DFT results

We ran BLYP on HfIr intermetallic [P4/mmm] and found that its N(E) within ~0.2 eV of E_F is 0.980 states/eV per atom, its mean Fermi velocity ⟨v_F⟩ is 4.171 10⁵ m/s, its elastic stiffness c11 is 179.5 GPa, its elastic stiffness c12 is 199.1 GPa, its elastic stiffness c13 is 197.0 GPa and its elastic stiffness c33 is 240.7 GPa.
We ran SevenNet-l3i5 (machine-learned potential) on ordered CdS0.6Se0.2Te0.2 [R3m] and found that its enthalpy of formation is -0.4 eV per atom.
When the zirconium aluminum nitride ZrAl2N [Cmmm] (on the lattice of ZrTi2N) is calculated with MS-B86bl, the N(E) within ~0.2 eV of E_F is 0.530 states/eV per atom and the mean Fermi velocity ⟨v_F⟩ is 4.823 10⁵ m/s.
We ran HSE06 on Pd3Ag2Pb intermetallic [Cmmm] (remark: doubtful: it includes the strain energy of another functional's geometry) and found that its enthalpy of formation is -0.3 eV per atom.
We ran r2SCAN on the barium titanium tin oxide Ba2TiSnO6 [P4/mmm] (P4/mmm order with 67% unlike pairs) and found that its average volume per atom is 13 A^3/atom.
When Ti3S4Te2 [P-3m1] is calculated with r2SCAN, the N(E) within ~0.2 eV of E_F is 0.343 states/eV per atom.
When Co4PtNi3 intermetallic [C2/m] (-2.25% biaxial strain in the (100) plane, other dimensions held) is calculated with PBEsol, the average nearest-neighbor distance ⟨d_NN⟩ is 2.418 angstrom, the shortest Pt nearest-neighbour distance is 2.442 angstrom and the maximum first-shell bond length around platinum is 2.550 angstrom.
When the palladium silver arsenide Pd5Ag2As [I4/mmm] (-1.5% biaxial strain in the (110) plane) is calculated with r2SCAN, the ε_⊥ (normal to the (110) plane) is 2.715 %.
We ran AK13 on the rubidium potassium copper arsenide RbK4CuAs2 [R-3m] (remark: doubtful) and found that its directionally averaged hole effective mass (harmonic mean) is 2.574 m0.
We ran MS0 on BaZrPI [R3m] and found that its enthalpy of formation is -1.1 eV per atom.
We ran r2SCAN on Zr2TiBi [Cmcm] (-2.25% uniaxial strain along [001], other dimensions held) and found that its N(E) within ~0.2 eV of E_F is 0.952 states/eV per atom.
We ran PBEsol on Cu7Sn3 [C2/m] and found that its average Cu-site bond length (12 nearest neighbors) is 2.740 angstrom.
We ran PBEsol on Sc2FeAl4Sn2 intermetallic [I4/mmm] and found that its bulk modulus B is 90 GPa.
When In3Ga3P2As4 [P3m1] is calculated with PET-OMAD-S (machine-learned potential), the bulk modulus B is 60 GPa.
We ran PBEsol on Zr3Co2Cu [P4/mmm] (+1% biaxial strain in the (001) plane) and found that its calculated bandgap energy is 0.0 eV.
We ran HSE06+D3 on C5FeO5 [C2/c] and found that its electron effective mass m* is 4.10 m0.
When WCr2PtC [P4/mmm] (-0.5% biaxial strain in the (001) plane) is calculated with HSE06, the average volume per atom is 13 A^3/atom.
We ran r2SCAN on the palladium nickel silicide PdNi7Si8 [Cm] and found that its lattice parameter a is 11.31 angstrom, its unit-cell parameter b is 6.663 angstrom, its unit-cell edge length c is 5.216 angstrom, its density is 6.269 g/cm^3, its average nearest-neighbor distance ⟨d_NN⟩ is 2.281 angstrom and its interaxial angle β in the conventional cell is 90.12 deg.
When CsNa2Bi intermetallic [Pmmn] is calculated with HSE06 (remark: doubtful), the calculated bandgap energy is 0.5 eV.
We ran DSH on C26H26Cl2N2S3 [P-1] and found that its calculated direct band gap is 2.086 eV.
We ran WC on Ag4Au5Zn intermetallic [P2/m] (+1% uniaxial strain along [100], other dimensions held) and found that its N(E) within ~0.2 eV of E_F is 0.272 states/eV per atom.
We ran SCAN+rVV10 on Co2PdFe9 intermetallic [P4/mmm] and found that its magnetic moment is 2.4 μB/atom.
When Ca6Si2NF [Fm-3m] is calculated with LAK, the electron effective mass m* is 0.12 m0.
We ran PET-OMAD-S (machine-learned potential) on the potassium magnesium lead iodide K2MgPbI6 [Fm-3m] and found that its average volume per atom is 43 A^3/atom.